Computed values

[PET-OMat-S (machine-learned potential)] AgAuCu2Sn2 (I4mm): lowest optical phonon frequency at Γ (imaginary shown as negative) = 49.63 cm-1
[PBE] Al2AsSb (R3m), +1% uniaxial strain along [11-20]: lowest optical phonon frequency at Γ (imaginary shown as negative) = 59.59 cm-1